DFT results

PdKCsH$_{2}$ [R3m, rhombohedral] / DFT (PBEsol) / ΔE$_{f}$: -0.2 eV atom⁻¹
HRhS$_{2}$ [Pmn2$_{1}$, orthorhombic], -2% equibiaxial strain in (010) / PET-OMAD-S+D3(BJ) (machine-learned potential) (remark: without LO-TO splitting) / highest phonon wavenumber at q = 0 (without LO–TO splitting): 2449 cm-1
WTaS$_{3}$Te [P3m1, trigonal] / DFT-LDA / mean density of states in a window of roughly ±0.2 eV centred on E$_{F}$: 0.431 states/eV per atom
ZnSiSe$_{3}$ [R-3, rhombohedral] / DFT (PBEsol) / bulk modulus B$_{0}$: 38 GPa